Relaxed structures from a DFT study of cyclo[CCH2CH2CHCHCH2CH2CH] adsorbed on Al/Cu-terminated θ-CuAl2(101)

They can include metastable forms and reference structures, such as a clean host or a free molecule. Learned potentials proposed many of the starting structures, and made any amorphous part.

A slab (Al48C8Cu24H11), relaxed in rev-vdW-DF2 with the first 30 atoms held:
91
Lattice="12.0884 0 0 -3.0221 11.6434 0 0 0 25" pbc="T T F"
Al 3.979 2.763 6
Al 10.023 2.763 6
Al 0.957 6.644 6
Al 7.001 6.644 6
Al -2.065 10.525 6
Al 3.979 10.525 6
Cu 0 1.254 6.348
Cu 6.044 1.254 6.348
Cu 3.022 5.135 6.348
Cu 9.066 5.135 6.348
Cu 0 9.016 6.348
Cu 6.044 9.016 6.348
Al 0.957 3.626 6.696
Al 7.001 3.626 6.696
Al 3.979 7.507 6.696
Al 10.023 7.507 6.696
Al 0.957 11.388 6.696
Al 7.001 11.388 6.696
Al 2.065 1.235 7.896
Al 8.11 1.235 7.896
Al -0.957 5.116 7.896
Al 5.088 5.116 7.896
Al 2.065 8.997 7.896
Al 8.11 8.997 7.896
Cu 3.022 3.607 8.244
Cu 9.066 3.607 8.244
Cu 0 7.488 8.244
Cu 6.044 7.488 8.244
Cu 3.022 11.369 8.244
Cu 9.066 11.369 8.244
Al 5.084 2.087 8.592
Al 11.121 2.075 8.593
Al 2.065 5.965 8.617
Al 8.065 5.953 8.588
Al -0.975 9.84 8.594
Al 5.081 9.854 8.594
Al 10.028 7.439 9.748
Al 3.995 7.491 9.738
Al 0.969 3.559 9.767
Al 7.002 3.577 9.806
Al 0.964 11.336 9.752
Al 7.023 11.325 9.765
Cu 9.058 2.03 10.132
Cu -0.015 5.919 10.142
Cu 3.001 9.815 10.127
Cu 9.049 9.797 10.144
Cu 3.007 2.044 10.15
Cu 6.004 5.921 10.196
Al 0.958 0.49 10.506
Al 7.048 0.463 10.476
Al 10.066 4.34 10.5
Al 4.005 4.361 10.496
Al 6.988 8.246 10.523
Al 0.942 8.278 10.486
Al 8.121 5.867 11.538
Al 5.088 1.956 11.578
Al 11.077 1.979 11.66
Al 1.984 5.889 11.672
Al 5.008 9.729 11.693
Al -1.011 9.769 11.658
Cu 3.046 0.436 12.036
Cu 9.099 0.389 12.037
Cu 0.019 4.297 12.044
Cu 2.971 8.228 12.004
Cu 9.1 8.179 12.029
Cu 6.115 4.283 12.168
Al 7.747 2.454 12.318
Al -1.338 6.4 12.34
Al 4.585 6.467 12.268
Al 7.7 10.245 12.347
Al 1.658 10.301 12.346
Al 1.634 2.487 12.352
H 4.128 3.981 13.776
C 5.427 5.642 13.887
H 7.029 7.073 13.877
C 4.948 4.442 14.346
C 6.384 6.563 14.619
H 6.404 2.036 15.006
H 5.769 7.381 15.045
H 8.637 2.851 15.099
H 9.186 5.109 15.06
C 7.837 3.555 15.363
C 8.164 4.857 15.365
C 6.532 2.891 15.696
C 5.244 3.738 15.653
C 7.292 6.021 15.748
H 4.404 3.055 15.859
H 7.942 6.857 16.052
H 5.247 4.469 16.473
H 6.685 5.778 16.63
H 6.609 2.433 16.701

A slab (Al48C8Cu24H11), relaxed in rev-vdW-DF2 with the first 30 atoms held:
91
Lattice="12.0884 0 0 -3.0221 11.6434 0 0 0 25" pbc="T T F"
Al 3.979 2.763 6
Al 10.023 2.763 6
Al 0.957 6.644 6
Al 7.001 6.644 6
Al -2.065 10.525 6
Al 3.979 10.525 6
Cu 0 1.254 6.348
Cu 6.044 1.254 6.348
Cu 3.022 5.135 6.348
Cu 9.066 5.135 6.348
Cu 0 9.016 6.348
Cu 6.044 9.016 6.348
Al 0.957 3.626 6.696
Al 7.001 3.626 6.696
Al 3.979 7.507 6.696
Al 10.023 7.507 6.696
Al 0.957 11.388 6.696
Al 7.001 11.388 6.696
Al 2.065 1.235 7.896
Al 8.11 1.235 7.896
Al -0.957 5.116 7.896
Al 5.088 5.116 7.896
Al 2.065 8.997 7.896
Al 8.11 8.997 7.896
Cu 3.022 3.607 8.244
Cu 9.066 3.607 8.244
Cu 0 7.488 8.244
Cu 6.044 7.488 8.244
Cu 3.022 11.369 8.244
Cu 9.066 11.369 8.244
Al 5.066 2.075 8.595
Al 11.126 2.091 8.596
Al 2.049 5.953 8.594
Al 8.105 5.969 8.588
Al -1.001 9.833 8.587
Al 5.083 9.845 8.616
Al 0.961 11.318 9.75
Al 7.011 11.37 9.735
Al 0.979 3.562 9.765
Al 7.005 3.574 9.752
Al 3.987 7.44 9.763
Al 10.024 7.45 9.814
Cu 3.002 2.033 10.145
Cu 9.045 2.054 10.126
Cu -0.012 5.911 10.14
Cu 6.026 5.928 10.15
Cu 3.006 9.802 10.146
Cu 9.025 9.803 10.194
Al 0.944 0.479 10.526
Al 6.981 0.521 10.486
Al 10.077 4.344 10.481
Al 3.977 4.37 10.505
Al 0.997 8.221 10.498
Al 7.02 8.256 10.488
Al -0.952 9.739 11.546
Al 8.105 5.83 11.564
Al 5.028 2.007 11.661
Al 11.05 1.96 11.697
Al 2.009 5.861 11.659
Al 5.017 9.779 11.666
Cu 3.053 0.411 12.029
Cu 9.005 0.475 12.007
Cu 0.036 4.262 12.038
Cu 6.062 4.318 12.032
Cu 3.046 8.181 12.039
Cu 9.12 8.144 12.145
Al 7.698 2.547 12.35
Al 1.675 10.273 12.345
Al 7.633 10.404 12.282
Al 1.656 2.473 12.353
Al -1.316 6.329 12.355
Al 4.648 6.364 12.351
H 7.001 7.899 13.635
C 8.45 9.43 13.822
H -1.958 10.781 13.995
C 7.9 8.22 14.182
C -2.575 10.13 14.642
H 9.025 6.614 15.08
H -1.869 9.414 15.092
H 11.424 0.253 15.179
C 8.226 7.326 15.359
H 7.334 6.704 15.545
C 8.874 11.049 15.708
H -2.403 11.502 16.309
H 9.671 8.365 16.627
C 7.835 10.447 16.617
C 8.626 8.033 16.676
C 7.719 9.179 17.032
H 7.08 11.157 16.971
H 8.588 7.277 17.476
H 6.867 8.935 17.675

A slab (Al48C8Cu24H11), relaxed in rev-vdW-DF2 with the first 30 atoms held:
91
Lattice="12.0884 0 0 -3.0221 11.6434 0 0 0 25" pbc="T T F"
Al 3.979 2.763 6
Al 10.023 2.763 6
Al 0.957 6.644 6
Al 7.001 6.644 6
Al -2.065 10.525 6
Al 3.979 10.525 6
Cu 0 1.254 6.348
Cu 6.044 1.254 6.348
Cu 3.022 5.135 6.348
Cu 9.066 5.135 6.348
Cu 0 9.016 6.348
Cu 6.044 9.016 6.348
Al 0.957 3.626 6.696
Al 7.001 3.626 6.696
Al 3.979 7.507 6.696
Al 10.023 7.507 6.696
Al 0.957 11.388 6.696
Al 7.001 11.388 6.696
Al 2.065 1.235 7.896
Al 8.11 1.235 7.896
Al -0.957 5.116 7.896
Al 5.088 5.116 7.896
Al 2.065 8.997 7.896
Al 8.11 8.997 7.896
Cu 3.022 3.607 8.244
Cu 9.066 3.607 8.244
Cu 0 7.488 8.244
Cu 6.044 7.488 8.244
Cu 3.022 11.369 8.244
Cu 9.066 11.369 8.244
Al 5.069 2.079 8.591
Al 11.121 2.093 8.59
Al 2.052 5.954 8.589
Al 8.108 5.969 8.599
Al -1 9.839 8.576
Al 5.086 9.847 8.61
Al 0.963 11.321 9.746
Al 7.017 11.367 9.737
Al 0.978 3.558 9.765
Al 7.011 3.564 9.754
Al 3.992 7.435 9.763
Al 10.036 7.459 9.797
Cu 3.006 2.032 10.144
Cu 9.049 2.048 10.133
Cu -0.01 5.904 10.131
Cu 6.03 5.916 10.148
Cu 3.005 9.798 10.141
Cu 9.028 9.81 10.197
Al 0.942 0.488 10.525
Al 6.998 0.507 10.487
Al 3.982 4.362 10.502
Al 10.055 4.35 10.485
Al 1.007 8.208 10.497
Al 7.028 8.235 10.492
Al -0.93 9.756 11.499
Al 8.089 5.847 11.611
Al 5.021 9.764 11.634
Al 5.039 1.995 11.651
Al 11.055 1.97 11.693
Al 2.008 5.852 11.656
Cu 3.057 0.413 12.028
Cu 9.038 0.446 12.01
Cu 0.032 4.268 12.036
Cu 6.068 4.303 12.035
Cu 3.049 8.172 12.037
Cu 9.134 8.163 12.132
Al 1.653 2.476 12.349
Al 7.704 2.523 12.346
Al -1.344 6.315 12.331
Al 4.645 6.344 12.347
Al 1.675 10.263 12.343
Al 7.628 10.309 12.285
H -1.982 10.167 13.84
H 6.53 7.924 13.862
C 8.209 9.248 13.908
C 9.441 9.518 14.431
C 7.089 8.509 14.618
H 6.359 9.265 14.969
H -0.598 7.686 15.11
H 7.972 5.515 15.208
H 10.29 5.633 15.284
C 8.405 6.482 15.491
C 9.745 6.556 15.516
C 7.41 7.568 15.801
C -1.448 7.722 15.818
C -2.056 9.14 15.767
H -1.243 9.851 15.986
H 6.458 7.093 16.088
H 9.291 9.264 16.566
H 7.724 8.154 16.674
H -0.99 7.578 16.815

A slab (Al48C8Cu24H11), relaxed in rev-vdW-DF2 with the first 30 atoms held:
91
Lattice="12.0884 0 0 -3.0221 11.6434 0 0 0 25" pbc="T T F"
Al 3.979 2.763 6
Al 10.023 2.763 6
Al 0.957 6.644 6
Al 7.001 6.644 6
Al -2.065 10.525 6
Al 3.979 10.525 6
Cu 0 1.254 6.348
Cu 6.044 1.254 6.348
Cu 3.022 5.135 6.348
Cu 9.066 5.135 6.348
Cu 0 9.016 6.348
Cu 6.044 9.016 6.348
Al 0.957 3.626 6.696
Al 7.001 3.626 6.696
Al 3.979 7.507 6.696
Al 10.023 7.507 6.696
Al 0.957 11.388 6.696
Al 7.001 11.388 6.696
Al 2.065 1.235 7.896
Al 8.11 1.235 7.896
Al -0.957 5.116 7.896
Al 5.088 5.116 7.896
Al 2.065 8.997 7.896
Al 8.11 8.997 7.896
Cu 3.022 3.607 8.244
Cu 9.066 3.607 8.244
Cu 0 7.488 8.244
Cu 6.044 7.488 8.244
Cu 3.022 11.369 8.244
Cu 9.066 11.369 8.244
Al 5.08 2.084 8.59
Al 11.12 2.074 8.593
Al 2.063 5.963 8.617
Al 8.066 5.953 8.589
Al -0.977 9.839 8.595
Al 5.081 9.854 8.595
Al 3.992 7.489 9.736
Al 0.967 3.559 9.767
Al 6.997 3.575 9.8
Al 10.028 7.438 9.752
Al 0.963 11.334 9.753
Al 7.022 11.325 9.766
Cu 9.056 2.031 10.133
Cu -0.016 5.919 10.145
Cu 3.001 9.813 10.128
Cu 9.046 9.795 10.146
Cu 3.005 2.043 10.15
Cu 6.003 5.921 10.193
Al 0.957 0.487 10.506
Al 7.048 0.462 10.477
Al 10.065 4.34 10.499
Al 3.999 4.366 10.491
Al 6.986 8.244 10.526
Al 0.943 8.277 10.487
Al 8.114 5.859 11.543
Al 5.084 1.951 11.573
Al 11.075 1.979 11.659
Al 1.991 5.892 11.668
Al 5.007 9.729 11.697
Al -1.012 9.766 11.658
Cu 3.045 0.433 12.036
Cu 9.095 0.391 12.037
Cu 0.022 4.298 12.044
Cu 2.974 8.227 12.007
Cu 9.095 8.175 12.031
Cu 6.091 4.273 12.157
Al 7.745 2.465 12.318
Al -1.345 6.393 12.346
Al 4.609 6.484 12.273
Al 7.696 10.243 12.348
Al 1.657 10.3 12.348
Al 1.629 2.481 12.352
H 3.994 4.019 13.682
C 5.392 5.587 13.889
H 7.095 6.892 13.976
C 4.813 4.414 14.301
C 6.383 6.419 14.68
H 6.058 1.899 14.916
H 5.817 7.273 15.102
H 8.339 2.532 15.172
H 9.048 4.745 15.208
C 7.579 3.287 15.411
C 7.996 4.562 15.46
C 4.999 3.654 15.596
C 6.215 2.709 15.654
H 4.101 3.032 15.743
C 7.194 5.78 15.83
H 7.891 6.556 16.189
H 5.024 4.355 16.441
H 6.21 2.199 16.637
H 6.53 5.563 16.677

A slab (Al48C8Cu24H11), relaxed in rev-vdW-DF2 with the first 30 atoms held:
91
Lattice="12.0884 0 0 -3.0221 11.6434 0 0 0 25" pbc="T T F"
Al 3.979 2.763 6
Al 10.023 2.763 6
Al 0.957 6.644 6
Al 7.001 6.644 6
Al -2.065 10.525 6
Al 3.979 10.525 6
Cu 0 1.254 6.348
Cu 6.044 1.254 6.348
Cu 3.022 5.135 6.348
Cu 9.066 5.135 6.348
Cu 0 9.016 6.348
Cu 6.044 9.016 6.348
Al 0.957 3.626 6.696
Al 7.001 3.626 6.696
Al 3.979 7.507 6.696
Al 10.023 7.507 6.696
Al 0.957 11.388 6.696
Al 7.001 11.388 6.696
Al 2.065 1.235 7.896
Al 8.11 1.235 7.896
Al -0.957 5.116 7.896
Al 5.088 5.116 7.896
Al 2.065 8.997 7.896
Al 8.11 8.997 7.896
Cu 3.022 3.607 8.244
Cu 9.066 3.607 8.244
Cu 0 7.488 8.244
Cu 6.044 7.488 8.244
Cu 3.022 11.369 8.244
Cu 9.066 11.369 8.244
Al 5.063 2.087 8.58
Al 11.103 2.08 8.578
Al 2.047 5.955 8.598
Al 8.102 5.963 8.59
Al -0.993 9.848 8.551
Al 5.09 9.846 8.602
Al 0.977 3.531 9.708
Al 0.963 11.331 9.73
Al 7.005 11.366 9.734
Al 7.015 3.57 9.762
Al 4.013 7.425 9.762
Al 10.019 7.46 9.782
Cu 2.998 2.025 10.137
Cu 9.039 2.042 10.128
Cu -0.023 5.894 10.147
Cu 3.009 9.79 10.135
Cu 9.016 9.851 10.149
Cu 6.075 5.906 10.199
Al 0.937 0.501 10.511
Al 7.005 0.487 10.479
Al 3.955 4.351 10.494
Al 1.01 8.2 10.498
Al 7.069 8.18 10.502
Al 9.892 4.398 10.563
Al -0.911 9.792 11.428
Al 5.014 1.939 11.648
Al 5.035 9.742 11.614
Al 11.045 1.946 11.661
Al 1.993 5.849 11.669
Cu 0.035 4.208 11.93
Cu 3.041 0.404 12.023
Cu 9.039 0.43 12.014
Cu 5.972 4.227 12.017
Cu 3.054 8.166 12.028
Cu 9.17 8.244 11.98
Al 7.967 5.837 12.072
Al 7.662 2.48 12.334
Al 4.638 6.328 12.335
Al -1.327 6.363 12.265
Al 1.69 10.279 12.323
Al 7.619 10.294 12.307
Al 1.649 2.451 12.357
H 6.405 8.042 13.78
C 8.288 9.052 13.762
H -1.862 9.936 13.771
C 8.548 5.879 14.087
C 10.082 6.055 14.178
C 9.595 9.139 14.19
H 8.322 4.834 14.367
H 10.524 5.06 14.369
C 7.268 8.172 14.462
C 7.671 6.771 14.981
H 6.722 6.231 15.148
H -0.305 7.012 15.069
C -1.395 6.979 15.243
H 6.859 8.754 15.312
C -1.91 8.443 15.391
H -1.069 9.051 15.758
H 8.134 6.857 15.979
H -1.517 6.506 16.235
H 9.414 8.469 16.182
